Calculated properties

Compound; Space group; Case; Functional; Density of states within about 0.4 eV of the Fermi level [states/eV per atom]; Largest spin moment on one atom [μB]; Energy relative to the ferromagnetic start [meV per V atom]
HfVS4; P-6m2, hexagonal; ferromagnetic (10-10) planes stacked antiferromagnetically; PBE+D3(BJ); 0.481; 0.288; 43.67